compound & symmetry & system & theory & result \\
\hline
ScHfIrCo & F4̄3m & (110)-plane biaxial strain: -1% & vdW-DF & magnetic moment per atom 0.19 μ_B/atom \\
Ga₄Al₄Te₃SeS₄ & P3m1 & uniaxially strained by -3% along [112̄0] & r2SCAN+D3(BJ) & electron effective mass 0.51 m_e \\